First-principles data

When AgIF6 (space group Fm-3m) is calculated with hybrid DFT (HSE06), the calculated band gap is 3.61 eV.